First-principles data

1. tetragonal La5Te4I (No. 87): r2SCAN+rVV10 modulus of rigidity (G) 20 GPa, Young modulus 53 GPa